We ran LDA (VWN) on cubic ReFe2Al in F-43m, No. 216 and found that its computed band gap is 0.0 eV. We ran DFT (r2SCAN) on monoclinic Sb6TeSe3 in Pm, No. 6 (under biaxial strain of +3.6% in the (100) plane, other dimensions fixed) and found that its N(E) within ~0.2 eV of E_F is 0.393 states/eV per atom, its E_strained − E_unstrained is 16.46 meV per atom and its average of the two in-plane principal stresses (tension taken as positive) is 2.296 GPa. We ran hybrid DFT (HSE06) on CaIrO3-type MgSiO3 (at p = 1.5 GPa) and found that its longest O–X distance (X = first-shell neighbor) is 1.798 angstrom and its volumetric strain is -0.656 %. We ran DFT (PBEsol) on tetragonal V4CrMn in P4/mmm, No. 123 (under biaxial strain of +2.4% in the (100) plane) and found that its N(E) within ~0.2 eV of E_F is 0.851 states/eV per atom, its E_strained − E_unstrained is 17.99 meV per atom and its average of the two in-plane principal stresses (tension taken as positive) is 9.911 GPa.